First-principles data

reaction Ir(C2H4)2(Cp)* → Ir(C2H4)2* + (Cp)* on Ir(211) precovered with 7.7 NH per nm², cell cross-section 1.82 nm^2 by RPBE//rev-vdW-DF2 -> transition-state energy relative to the gas-phase reactant 2.83 eV, transition-state energy relative to that on the clean surface, both referenced to the gas phase 5.16 eV
m-Hf0.5Zr0.5O2 (001) slab in vacuum (P21/c, 6 cation layers), Hf and Zr in alternate planes, 2×1 cell, bare, doped with 2 N for O and 1 O vacancy per 53 Å² cell, dopants in the second cation layer at the face with the lower vacuum level before doping by r2SCAN+rVV10 (remark: not checked against measurements) -> change in bond vectors far from the dopant atoms (mean) 0.06 Å
gaseous PtCp2⁻, doublet, rearranged, anion of: bis(cyclopentadienyl)platinum by ωB97X-D3(BJ) -> shortest Pt–C distance 2.158 Å
gaseous methylaluminium (AlMe), C atom (bonded to 3 H and Al), single molecule in vacuum by all-electron r2SCAN ΔSCF on r2SCAN+rVV10 geometries (remark: its lab check passed, but lacked some of these elements) -> XPS chemical shift of C 1s vs. C bonded to 4 H in CH4(g) -1.46 eV
RuTi in Pm-3m, germanium diffusion by exchange with a vacancy, substitutional on the Ti site, paired with V_Ti by PBEsol on r2SCAN geometries (remark: not checked against measurements) -> binding energy of the solute–vacancy pair (positive values mean binding) -0.01 eV
amorphous In-Ga oxide (In:Ga = 3:1), In atom (bonded to 4 O at 2.05 to 2.15 Å), defect-free, quenched sample 8 by r2SCAN with semicore states (remark: such values missed their lab check, which had only other elements; a learned potential made the glass) -> ¹¹⁵In NMR quadrupolar coupling parameter C_Q 238 MHz
gaseous Mo(C2H4)(CO), name: carbonyl(ethylene)molybdenum by G0W0@ωB97X-D3(BJ)//ωB97X-D3(BJ) (remark: not checked against measurements; a ground state's spin is unsure) -> EB of occupied level 1 (numbered from the HOMO, degenerate levels grouped) 7.0 eV, EB of occupied level 2 (numbered from the HOMO, degenerate levels grouped) 7.1 eV, EB of occupied level 3 (numbered from the HOMO, degenerate levels grouped) 7.7 eV, EB of occupied level 4 (numbered from the HOMO, degenerate levels grouped) 7.9 eV, EB of occupied level 5 (numbered from the HOMO, degenerate levels grouped) 10.1 eV, EB of occupied level 6 (numbered from the HOMO, degenerate levels grouped) 12.6 eV
R3m InGaZnO4 with 11.1% of the Ga atoms replaced by Y (1.4×10²¹ cm⁻³), gallium and zinc occupying different crystal layers, neutral dopant superlattice, r2SCAN cell parameters of the undoped host, SOC excluded by HSE06 on r2SCAN geometries (remark: not checked against measurements) -> host-core-aligned shift of the valence band maximum (VBM) with doping 0.022 eV, spectral weight retained by the valence band edge 97 %, Y-projected weight of the valence-band edge 0.3 %, doping-induced conduction band edge shift (aligned at the host cores) 0.126 eV, fraction of spectral weight preserved at the conduction band edge 94 %, fraction of the conduction band edge state on yttrium 1.3 %
m-ZrO2 (001) slab in vacuum (P21/c, 6 cation layers), 2×1 cell, bare, 2 In and 1 V_O per 54 Å² cell with In substituted for Zr, dopants in the middle layers by one-shot HSE06 on r2SCAN+rVV10 orbitals and geometries (remark: not checked against measurements; the doped film is only metastable; the k-mesh can miss a band edge) -> ionisation energy on the higher-vacuum-level side 8.87 eV, ionization energy (IE) on the side with the lower vacuum energy 8.55 eV, electron affinity of the surface with the higher vacuum level 4.08 eV, EA (lower-vacuum-level face) 3.76 eV, theoretical energy band gap (counting any surface states) 4.79 eV
MoF6 adsorbed on bare Al(111), coverage 0.91 per nm², reacted: split into MoF4 (on Al) and 2 × F (on Al), 2 Mo-F bonds opened by vdW-DF2 (remark: the same calculation in r2SCAN+rVV10 missed its lab check; the product may have another structure in this method; other products may be lower) -> reactive chemisorption energy, gas-phase reference (negative = exothermic) -4.98 eV
CuAu-type InGaAs2, As_Ga, total magnetic moment 0 μB for q = +2 and 1 μB for q = +1 by DD-r2SCAN + one-dimensional multiphonon theory with HSE06 coupling (remark: such values missed their lab check badly, and real capture can be far faster) -> direct nonradiative multiphonon electron capture cross section at room temperature, initial charge state +2 1.6e-14 cm²
gas-phase dissociation Te(NEtMe)2⁻ → Te(NEtMe)⁻ + NEtMe by ωB97M-V//ωB97X-D3(BJ) (remark: not checked against measurements) -> dissociation energy D_0 0.48 eV